Simulation summary

* Ge$_{5}$C in P$\bar{3}$m1, v$_{\mathrm{C}}^{0}$ center, 36-atom cell: HSE06 calculated gap between filled and empty levels 0.000 eV